{"formula": "sphalerite (ZnS)", "case": "chlorine-on-sulfur substitution adjacent to an aluminum-on-zinc substitution", "xc": "HSE06", "remark": "Al_Zn–Cl_S(+2) is lower with its parts further apart", "spin magnetic moment in the +2 charge state [μB]": 0}